Calculated properties

Crystal & Space group & Theory & r2SCAN-calculated gap including spin-orbit effects [eV] \\
\hline
NbTeBr$_3$ & P2/c, no. 13 & r²SCAN + spin-orbit coupling & 0.87 \\
La$_3$YSe$_6$ & P2$_1$/c, no. 14 & r²SCAN + spin-orbit coupling & 2.19 \\